Calculated properties

Crystal & Symmetry & System & Method & Remark & Result \\
\hline
(11-20) rhombohedral Al4C3 surface & - & 8.3 Å film & r2SCAN+D3(BJ) & doubtful: it includes the strain energy of another functional's geometry & surface energy 2.29 J/m2 \\
Ca2AsH & P4/mmm & neutral H vacancy, 32-atom cell & PBEsol & - & mean outward shift of the defect site's first shell of neighbours 0.042 Å; largest shift of a host atom 0.042 Å \\